Formula  Space group  Case  Method  Remark  Result  observed
chalcopyrite MgGeAs2  -  biaxially strained by -1.2% in the (100) plane  PBE0-1/3  -  theoretical E_g 2.69 eV  -
In3LiP2Te2  P-4m2, No. 115  -  WC  -  m_h* (harmonic average over directions) 0.236 m0  -
InB6As7  R3, No. 146  -  WC  -  electron effective mass 0.33 m0  -
cubic SrVO3  Pm-3m  -  SCAN  doubtful: it includes the strain energy of another functional's geometry  ΔE_f -3.11 eV per atom  -
Zn3Hg2S4Te  R3m, No. 160  -  DFT-PBEsol  without LO-TO splitting  highest phonon wavenumber at q = 0 (without LO–TO splitting) 326 cm⁻¹  -
InK2AsI6  R3, No. 146  -  DFT-HSE06  -  theoretical E_g 0.99 eV  -
Ga3Ag3Y3SrBa2  Imm2, No. 44  -  HSE12  -  theoretical E_g 0.00 eV  -
α-cristobalite SiO2  -  -  DFT (LDA)  -  m_h* (harmonic average over directions) 1.931 m0  -
Al4Co3Ag  P4/mmm, No. 123  -  DFT-PBEsol  -  DOS within ~0.2 eV of E_F 0.500 states/eV per atom  -
Sc2Sb4O8BrCl  I4/mmm, No. 139  -  DFT-r2SCAN  -  bulk modulus 89 GPa  -
Sn4GeTe5  I4/mmm, No. 139  -  PET-OMAD-S (machine-learned potential)  -  elastic constant C44 9.26 GPa; Poisson's ratio from the Hill-averaged bulk and shear moduli 0.268; longitudinal wave velocity of the polycrystalline aggregate 3.264 km/s; aggregate shear-wave velocity V_S 1.837 km/s; θ_D from elastic constants 196.0 K  Sn0.8Ge0.2Te (alloy, NaCl type, Fm-3m): Debye temperature 130 K (powder, effective value for Sn atoms, cubic phase, p-type, Mössbauer recoilless fraction)
As2Sb2Te3  R-3m  -  rVV10  -  mean atomic volume 30.4 A^3/atom  -
SnInAg  C2/m, No. 12  -  PET-OMat-S (machine-learned potential)  doubtful: it relaxed to a cell whose proportions differ from the given one's by over 8%; without LO-TO splitting  highest phonon wavenumber at q = 0 (without LO–TO splitting) 118 cm⁻¹  -
SnInCo2Tm  P4/nmm, No. 129  -  DFT-PBE  -  ΔE_f -0.15 eV per atom  -
Pd6Au5Cd  P2/m  -  MACE-MPA-0 (machine-learned potential)  -  bulk modulus 135 GPa  -
Mn3Ge  I4/mmm, No. 139  -  RPA@PBEsol  doubtful: it includes the strain energy of another functional's geometry  ΔE_f -0.20 eV per atom  -